DFT results

Calculations on Li4NBr (R-3m) with DFT-PBEsol yield a bulk modulus K of 40 GPa.

Calculations on GaIr₂Ti (I4/mmm) with DFT-PBEsol yield a bulk modulus K of 255 GPa.

Calculations on MgBaO₂ (Pnma) with rigid-ion Morse (force field) yield a bulk modulus K of 80 GPa.

Calculations on RbKSc2S4 (P-6m2) with DFT-PBEsol yield a bulk modulus K of 52 GPa.

With DFT-PBEsol, we obtain for Al₂Ag₃Ca (Cmmm) a bulk modulus K of 84 GPa.

Calculations on Ga₂AuZr (P4/mmm) with PET-OMAD-S (machine-learned potential) yield a bulk modulus K of 117 GPa.

With PET-OMat-S (machine-learned potential), we obtain for AlIn₂As₂Sb (Imm2) a bulk modulus K of 48 GPa.

Calculations on CaS2 (Immm) with DFT-PBEsol yield a bulk modulus K of 50 GPa.